{"compound": "Ir5Mg2B2As", "space_group": "P4/mbm", "method": "DFT (r2SCAN)", "plasma frequency [eV]": 4.15, "rms Fermi velocity [×10⁵ m/s]": 5.58, "resistivity times mean free path [×10⁻¹⁶ Ω m²]": 17.5, "lowest plasma frequency [eV]": 2.96, "highest plasma frequency [eV]": 5.85, "resistivity times mean free path along best axis [×10⁻¹⁶ Ω m²]": 9.20}